DFT results

HSE06 on r²SCAN geometries gives an O atom (bonded to 2 In, 1 Ga and 1 Zn; 2.77 Å from the defect) at an O vacancy with one H 2.0 Å away (charge -1; as H on metal; the missing O was bonded to 3 In and 1 Ga; the metals nearest to the vacant site are Ga at 1.8 Å, In at 1.8 Å, In at 2.2 Å, In at 2.4 Å and Ga at 3.8 Å) in amorphous oxide with a metal composition of In:Ga:Zn = 3:2:1 (remark: such values missed their lab check; a learned potential made the glass; it may ionize in a larger cell; metals trap two of the electrons, and in HSE06 such forms are almost never as stable as charge +1) an electric quadrupole coupling constant C_Q of the O-17 nucleus of -2.55 MHz.
LAK on r²SCAN+rVV10 geometries predicts that As-doped 2H-MoTe<sub>2</sub> (P63/mmc) with 1.56% of Te sites substituted (4.1×10²⁰ cm⁻³) (layered bulk, periodic dopants (q = 0), undoped r2SCAN+rVV10 cell, w/o SOC) (remark: not checked against measurements) has a dopant-induced shift ΔE of the lowest-lying sublevel of the minority-spin valence-band edge of -0.299 eV, a minority-spin spectral weight of the lowest VBM sublevel of 16 %, a ΔE<sub>VBM</sub> (doped − undoped, 2nd-lowest sublevel, minority spin) of 0.142 eV and a spectral weight of the 2nd-lowest sublevel of the split VB edge for minority spin of 81 %.
DFT (PBEsol) predicts that a single Al adatom on bare β-Si3N4(0001) (remark: the same calculation in r2SCAN+rVV10 missed its lab check on barriers; it lies within the top layers, so is no ordinary adatom; the program warned about an electronic state; the surface is metastable, as it has a lower form) has an activation energy for adatom hopping along the easiest direction of 1.560 eV.
r2SCAN meta-GGA gives an In atom (neighbours O at 2.07, 2.16, 2.18, 2.33 and 2.34 Å; H at 1.88 Å; nearest metal Ga at 2.96 Å; 1.88 Å from the defect) at an O vacancy holding one H (charge 0; as H on metal; the missing O was bonded to 2 In and 1 Ga; nearest metals In at 2.0 Å, In at 2.1 Å, Ga at 2.2 Å, Ga at 3.4 Å and In at 3.5 Å) in amorphous InGaZnO4 (cooled at 270 K/ps) (remark: a learned potential made the glass; the structure isn't a minimum in HSE06; this form is never the stable one in HSE06) a N<sub>s</sub>↑ − N<sub>s</sub>↓ in the atom's PAW sphere of 0.027 electrons, a p contribution to the atom's net spin in its projector augmented-wave (PAW) sphere of 0.035 electrons and a d contribution to the atomic spin moment inside the PAW sphere of 0.010 electrons.